According to r²SCAN on HSE06 geometries, B on Al's site next to Li on Al's site in wurtzite AlN [P63mc] (charge -1, spin 1/2, about C1 symmetry, nucleus: N with 1 B at 1.67 Å and 3 Al at 1.93 to 1.94 Å, 2.5 Å from the atom with the most spin) (remark: in a test radical the isotropic part was over 25% off the all-electron value) has an isotropic ¹⁴N hyperfine coupling a of 16.8 MHz and an axial ¹⁴N hyperfine coupling b (A∥ = a + 2b) of 5.16 MHz.